Computed values

According to r2SCAN+rVV10, Zr5Te6 [No. 194] has a calculated density of 7.18 g/cm^3, an energy above the convex hull of competing phases of 38 meV per atom, a cohesive energy per atom of 5.12 eV/atom and a density of states at the Fermi energy of 0.29 per eV per atom.
According to r²SCAN, Cs2AuSi [No. 121] has an atomic volume of 47.6 A^3/atom.
At the r²SCAN level, the (0001) surface of SrPoO3 [R-3] shows a surface energy of 0.37 J m-2.
At the HSE level, Li2VO3(OH) [No. 4] shows a calculated energy gap of 4.66 eV.
At the r²SCAN level, La2Ta2C3 [No. 12] shows an E_f of -0.43 eV/atom.
According to r²SCAN, the (013) surface plane of CrRe2N2 [No. 57] has a workfunction of 4.79 eV.
According to r2SCAN+rVV10, Ca15GeSi16N32 [No. 1] has a total magnetic moment per atom of 0.00 μB/atom.
At the r²SCAN level, the (001) surface plane of LaTiN2 [No. 59] shows a workfunction of 2.17 eV.
At the r2SCAN, with faces that a learned potential relaxed and DFT didn't level, RuIr [No. 187] (face: (0 0 1)) shows a formation energy of a 5 nm nanoparticle from MLIP-relaxed slabs (no DFT relaxation) of 0.347 eV/atom.
At the the study of adsorption in HSE06 (starting from r2SCAN's structures) level, the (103) surface of CsCu2S2 [I4/mmm] shows a hydrogen adsorption energy calculated with the HSE06 hybrid functional of -0.53 eV and an adsorption energy E_ads of CH3 calculated with the HSE06 hybrid functional of 0.43 eV.
At the r²SCAN level, GaTiF7 [No. 152] shows an atomic volume of 13.9 A^3/atom.
At the r²SCAN level, Ag2CdO4 [No. 141] shows a total magnetic moment per atom of 0.00 μB/atom.
According to PBE0, Na2Ca11Mg21Ga2O36 [No. 164] has a calculated energy gap of 5.73 eV.
According to r²SCAN, Tm2YSiO5N [No. 9] has a G of 69 GPa and a Young's modulus (Y) of 180 GPa.
According to HSE, calcium dihydride [No. 136] has a total magnetic moment per atom of 0.00 μB/atom.
At the r2SCAN+rVV10 level, MoCu2Zn6Sn7As16 [No. 81] shows a calculated density of 5.64 g/cm^3, an energy above the convex hull of competing phases of 94 meV per atom, a cohesive energy per atom of 3.18 eV/atom and a density of states at the Fermi energy of 0.32 per eV per atom.
At the r2SCAN+rVV10 level, TlSbO2 [No. 9] shows a bulk modulus K of 21 GPa.
At the r²SCAN level, ZnAlSbTe [No. 160] shows a total magnetic moment per atom of 0.00 μB/atom.
At the r²SCAN level, W2Ni3Si [No. 194] shows an E_f of -0.30 eV/atom.
At the r2SCANh level, pyrochlore La2Ir2O7 (remark: the magnetic order is undecided) shows a maximum on-site magnetic moment of 0.58 μB and a μ_0M_s of 0.00 T.
According to r2SCAN+rVV10, ordered Cd0.8Zn0.2S [No. 160] has a G of 18 GPa and a Young's modulus (Y) of 49 GPa.
At the r²SCAN level, the (10-11) surface plane of Pb4TiIr3O14 [No. 166] shows a surface energy of 0.99 J m-2.
At the r2SCAN+rVV10, with faces that a learned potential relaxed and DFT didn't level, copper indium selenide [No. 15] shows a formation energy of a 5 nm nanoparticle from MLIP-relaxed slabs (no DFT relaxation) of -0.382 eV/atom.
According to HSEsol, Cu11Hg6ZnSn5BTe24 [No. 1] has an atomic volume of 28.7 A^3/atom.
According to r²SCAN, Ba3Rh2O9 [No. 167] has a maximum on-site magnetic moment of 1.03 μB, a μ_0M_s of 0.00 T and an energy of the lowest non-ferromagnetic order relative to the ferromagnetic state of -73 meV per magnetic atom.
At the RPBE against the same mixture relaxed again level, HfNiB2 [No. 63] (compare: mixture) shows an energy above the competing-phase mixture (RPBE) of 55 meV per atom.
At the r²SCAN level, TiSbTe [No. 71] shows a total magnetic moment per atom of 0.00 μB/atom.
At the r²SCAN level, Sr2Ca3F10 [R-3m] shows an atomic volume of 15.0 A^3/atom.
According to a learned potential, on slabs that it relaxed and DFT didn't, La3O [No. 139] has an average surface energy of the equilibrium crystal shape from slabs relaxed with a machine-learned potential rather than DFT of 0.93 J m-2, a Wulff area fraction of the main facet family from slabs relaxed with a machine-learning potential but not with DFT of 26 %, a flatness of the Wulff construction from slabs optimized with a machine-learned interatomic potential and not with DFT of 1.12, an elongation of the Wulff polyhedron based on surface slabs relaxed by a machine-learned force field instead of DFT of 1 and a Wulff particle sphericity Ψ (surface slabs relaxed by a machine-learning force field, not DFT) of 0.94.
At the r²SCAN level, the (001) surface of La2Ru3Ge3 [P4/nmm] shows a workfunction of 1.99 eV.
According to r2SCAN+U+rVV10, the (131) surface plane of Ca5CuO6 [No. 12] has a VBM depth below vacuum of 4.13 eV.
According to HSE, LuSeI [No. 59] has an atomic volume of 38.4 A^3/atom.